First-principles data

| formula | space group | case | method | remark | result | experimental value |
|---|---|---|---|---|---|---|
| organosilicate glass (SiCOH) with CH2 as a quarter of its bridges (modelled as Si32C16O48H32) | - | one Cl2 molecule, at one cell's lowest site, centred 3.21 Å from the nearest atom of the undisturbed glass, closest contact Cl to O 2.70 Å | r2SCAN on r2SCAN+rVV10 geometries | not checked against measurements; the glass is a bond-switching model; for the intact gas, which may also react with the glass | solution energy (from the free gas, negative if bound) -0.26 eV | - |
| free-standing rock-salt (Fm-3m) MgO(110) slab with 9 cation layers | - | bare surfaces | r2SCAN on r2SCAN+rVV10 geometries | not checked against measurements | surface energy (mean of both faces) 2.52 J/m²; energy relative to the bulk rock salt (Fm-3m) phase 433.3 meV per cation; magnitude of the difference between its faces' vacuum levels 0.00 eV | - |
| lanthanum disilicide (LaSi$_2$) | I4$_1$/amd | Si-rich by 0.2 at.% | PBEsol + dilute-defect thermodynamics | the same calculation in r2SCAN missed its lab check on diffusion in compounds; a lower path may exist | effective activation energy at 300 °C of diffusion by the La vacancy, formation plus migration (along c) 3.56 eV; effective activation energy at 300 °C of diffusion by the divacancy, formation plus migration (along c) 3.49 eV; effective activation energy at 300 °C of diffusion by the La interstitial, formation plus migration (along c) 8.85 eV; effective activation energy at 300 °C of diffusion by the Si interstitial, formation plus migration (along c) 3.02 eV | - |
| the gas-phase ligand exchange Cu(iPr-amd) + SiH2Cl2 → CuCl + SiH2ClN(C(CH3)(NCH(CH3)2))(CH(CH3)2) | - | iPr-amd: N,N'-diisopropylacetamidinate | r2SCAN-D4//ωB97X-D3(BJ) | not checked against measurements; the saddle lies below the separated products; a lower saddle may exist | activation enthalpy at 298 K (from separated reactants, singlet path) -67.8 kJ/mol | - |
| Ta at the coincidence heterointerface of Cu(111) on Si-terminated 3C-SiC(111) | - | solute coverage 1 atom per 0.72 nm², 13:9 coincidence cell, 13.9° rotation, SiC strained -1.4% and -1.4% | RPBE | not checked against measurements; an idealized interface, with no sites tried inside the SiC | segregation energy from a substitutional site in bulk Cu (negative if bound) (most stable site) -0.99 eV | - |
| wurtzite gallium nitride | P6$_3$mc | mercury substitutional on gallium | HSE | a charge may not be stable; the host's gap may be too narrow; not checked against measurements | transition level above valence band (+1/0) 0.19 eV; transition level below conduction band (+1/0) 3.02 eV; transition level above valence band (0/-1) 0.69 eV; transition level below conduction band (0/-1) 2.52 eV | GaN (P63mc): defect level above the valence band 0.41 eV (for Hg, acceptor); GaN (wurtzite, P63mc): defect level above the valence band 0.41 eV (for Hg, acceptor, Ga site, first of two levels) |
| wet-etch step in which aqueous H$_2$O$_2$ breaks the Sn-O bond of the SnO$_2$ cluster model Sn(OH)$_3$-OSn(OH)$_3$ while keeping its own O-O bond | - | 1 M etchant, 3 more waters treated explicitly, bond from the metal to the incoming group forms first | PBE0-D3(BJ)/SMD//B3LYP-D4 | this method missed its lab check; includes the metal's uptake of water; the metal may hold too few waters; forms with a further bridge, which can be much lower, were left out | Gibbs energy of the product complex relative to the separated reactants (25 °C) -27.2 kJ/mol | - |
| gaseous SiCl2(PH3)⁺ | - | doublet, cation of: dichloro(phosphine)silicon | ωB97X-D3(BJ) | - | Si-Cl distance (center to ligand) 2.005 Å; Si-P distance 2.313 Å; Cl-Si-Cl angle 115 degrees; Cl-Si-P angle 103 degrees | - |